Computed values

According to DFT-r2SCAN, an O atom (bonded to 1 Ga and 2 Zn; 3.07 Å from the defect) at an O vacancy (charge +2; the missing O was bonded to 2 Ga and 1 Zn; nearest metals Zn at 2.8 Å, Ga at 3.0 Å, Ga at 3.1 Å, Ga at 3.1 Å and Zn at 3.1 Å) in low-density a-InGaZnO₄ model with ρ = 5.24 g·cm⁻³ (remark: not checked against measurements; a learned potential made the glass; includes a lasting rearrangement of the glass; without the cell's charged background, about 0.2 eV higher per unit of positive charge; with the core hole its sign may differ) has an initial-state oxygen 1s core-electron binding energy minus its mean value in the film without defects of 0.07 eV and a ΔE_B(O 1s, initial state) with respect to the same site in the defect-free cell of 0.03 eV.
According to DFT-r2SCAN, an O atom (bonded to 4 In; 3.95 Å from the defect) at interstitial H (charge +1; as a hydroxyl; nearest metals Zn at 2.4 Å, In at 2.4 Å, Zn at 2.6 Å, Ga at 2.7 Å and Zn at 2.9 Å) in non-crystalline In–Ga–Zn oxide with [In]:[Ga]:[Zn] = 2:2:1 (remark: not checked against measurements; a learned potential made the glass; without the cell's charged background, about 0.2 eV higher per unit of positive charge; with the core hole its sign may differ) has an initial-state oxygen 1s core-electron binding energy minus its mean value in the film without defects of 0.39 eV and a ΔE_B(O 1s, initial state) with respect to the same site in the defect-free cell of 0.10 eV.
At the DFT-r2SCAN level, an O atom (bonded to 3 In and 1 Zn; 3.35 Å from the defect) (the lower in shift of 2 such) at interstitial H (charge -1; as a hydroxyl; nearest metals Zn at 2.4 Å, Zn at 2.4 Å, Zn at 2.5 Å, In at 2.8 Å and In at 2.9 Å) in non-crystalline In–Ga–Zn oxide with [In]:[Ga]:[Zn] = 3:1:2 (remark: not checked against measurements; a learned potential made the glass; metals trap two of the electrons, and in HSE06 such forms are almost never as stable as charge +1; without the cell's charged background, about 0.2 eV higher per unit of positive charge; with the core hole its sign may differ) shows an initial-state oxygen 1s core-electron binding energy minus its mean value in the film without defects of -0.76 eV and a ΔE_B(O 1s, initial state) with respect to the same site in the defect-free cell of -0.25 eV.
At the DFT-r2SCAN level, an O atom (bonded to 2 In and 1 Ga; to 2 In and 2 Ga without the defect; 2.33 Å from the defect) at an O vacancy holding one H (charge +1; as H on metal; the missing O was bonded to 1 In and 2 Ga; nearest metals Ga at 1.9 Å, Ga at 2.0 Å, In at 2.3 Å, In at 3.3 Å and Ga at 3.5 Å) in amorphous In-Ga-O with In:Ga = 1:2 (remark: not checked against measurements; a learned potential made the glass; without the cell's charged background, about 0.2 eV higher per unit of positive charge; with the core hole its sign may differ) shows an initial-state oxygen 1s core-electron binding energy minus its mean value in the film without defects of 0.34 eV and a ΔE_B(O 1s, initial state) with respect to the same site in the defect-free cell of 0.33 eV.
According to DFT-r2SCAN, an O atom (neighbours Zn at 2.01 Å (which has 4 O), Zn at 2.03 Å (4 O), In at 2.14 Å (5 O), In at 2.31 Å (4 O); 2.43 Å from the defect) at an O vacancy (charge 0; the missing O was bonded to 3 In and 1 Ga; nearest metals Ga at 1.6 Å, In at 1.9 Å, In at 2.4 Å, In at 2.4 Å and Ga at 3.5 Å) in amorphous In-Ga-Zn oxide (In:Ga:Zn = 2:1:2) (remark: not checked against measurements; a learned potential made the glass; with the core hole its sign may differ) has an initial-state oxygen 1s core-electron binding energy minus its mean value in the film without defects of 0.38 eV and a ΔE_B(O 1s, initial state) with respect to the same site in the defect-free cell of 0.58 eV.